Calculated properties

SrClBr (R-3m), +1% biaxial strain in the (11-20) plane by B3PW91 => computed smallest direct gap 6.520 eV
Ti₃Al (#221), using the Ti₃In cell parameters by DFT-HSE06 => computed energy band gap 0.00 eV; vs measured: unstrained Ti3Al (P63/mmc): band gap = 0 eV (metallic, no gap)
HfPdZn₄ (#123) by DFT-r2SCAN => DOS within ~0.2 eV of EF 0.429 states/eV per atom, directionally averaged bare plasma frequency 5.590 eV, basal-plane Drude plasma energy ħω_p 6.144 eV, ħω_p,c 4.271 eV, ρ × λ (directional average) 10.72 10⁻¹⁶ Ω m², bulk resistivity × MFP, basal plane 8.910 10⁻¹⁶ Ω m²
TiTa₂N (#129) by DFT-HSE06 => E_form -0.85 eV atom⁻¹